First-principles data

NaNbS₂ in P6̄m2, (0001) biaxial strain, ε_∥ = -3%, ε_⊥ = 0 by HLE17 (remark: doubtful) => hole effective mass (harmonic mean over directions) 0.697 m_0
AgCoCl₃ in Cmc2₁ by r2SCAN+D3(BJ) => hole effective mass (harmonic mean over directions) 2.189 m_0, largest single-site spin moment (m_max) 2.570 μ_B
LiAgHgSiTe₄ in Pc by DFT (PBEsol) => hole effective mass (harmonic mean over directions) 0.277 m_0
ordered W₀.₂₅Mo₀.₇₅Se₂ in P6̄m2, (0001) in-plane biaxial strain of -1% by DFT (LDA) => hole effective mass (harmonic mean over directions) 1.158 m_0
CdMg₂ZnTe₄ in Pmm2 by DFT (PBEsol) => hole effective mass (harmonic mean over directions) 0.317 m_0, arithmetic mean of the Voigt and Reuss shear moduli 14.44 GPa, VRH Young's modulus 38.74 GPa, Poisson's ratio (Hill) 0.342, speed of sound (longitudinal, polycrystalline) 3.545 km/s
C10H4Br2N4S4 in P21/c, at 4 GPa by TASK => hole effective mass (harmonic mean over directions) 1.105 m_0
GeP (germanium phosphide) in Cmc2₁, lattice parameters set to SiP values by rev-vdW-DF2 => hole effective mass (harmonic mean over directions) 0.517 m_0
Ge₂N₂O in Cmc2₁, under uniaxial strain of -2% in the [010] direction by mBJ => hole effective mass (harmonic mean over directions) 1.814 m_0
BeMg₃S₂Se₂ in R3m by DFT (r2SCAN) => hole effective mass (harmonic mean over directions) 0.643 m_0
LiCdInSe3 in Cm, +2% biaxial strain in the (010) plane by DFT (PBEsol) (remark: doubtful) => hole effective mass (harmonic mean over directions) 0.371 m_0
LaMnSbO6 in P312 by rVV10+U (remark: doubtful) => hole effective mass (harmonic mean over directions) 2.215 m_0
La2NiCdO6 in R-3 by DFT (PBEsol) (remark: doubtful) => hole effective mass (harmonic mean over directions) 3.692 m_0